Calculated properties

## beta-lithium orthotantalate in C2/c, vanadium dopant on a Ta site, 1 of 4 replaced
HSE06 results
remark: doubtful: it includes the strain energy of another functional's geometry
substitutional energy: 1.97 eV

## ordered BiOCl0.5Br0.5 in P4mm, Cd_Bi center (site 2 of 2), 1 of 8 replaced
LAK results
remark: doubtful: it includes the strain energy of another functional's geometry
substitutional energy: 1.72 eV

## In3Ga5P2As6 in P1, Zn substituting for In (site 3 of 3), 1 in 6
r2SCAN results
substitutional energy: 0.43 eV

## ZrTi2VN4 in R-3m, C_N center (next to 3 Ti and 3 Zr), 1 of 16 replaced
r2SCAN+D3(BJ)-ATM results
substitutional energy: 1.64 eV

## 6R-tantalum diselenide, Sr_Ta center (site 1 of 2), 1 of 8 replaced
r2SCAN results
remark: doubtful: it includes the strain energy of another functional's geometry
substitutional energy: 0.57 eV

## K2NiF4-type Ca2SiO4 in I4/mmm, W substituting for Ca, 1 in 10
rVV10 results
remark: doubtful: it includes the strain energy of another functional's geometry
substitutional energy: 9.35 eV

## Mg4Y5Ag in P4/mmm, Hf_Y center (site 3 of 3), 1 of 20 replaced
PBEsol results
substitutional energy: 1.09 eV

## Y4SnN2S in P-6m2, Se_S center, 1 of 4 replaced
r2SCAN results
substitutional energy: 0.71 eV

## Heusler ZrRu2Sn, Al_Sn center, 1 of 8 replaced
r2SCAN results
substitutional energy: -0.57 eV

## copper(II) tetracyanoborate, P_N center (site 1 of 3) in a sheet, 1 of 8 replaced
PBEsol results
substitutional energy: 1.34 eV

## kesterite-type copper zinc germanium sulfide, Ca_Zn center, 1 of 5 replaced
LDA results
remark: doubtful: it includes the strain energy of another functional's geometry
substitutional energy: -1.64 eV

## chalcopyrite CuGaTe2 in I-42d, Sn substituting for Te, 1 in 16
LDA results
remark: doubtful: it includes the strain energy of another functional's geometry
substitutional energy: 1.35 eV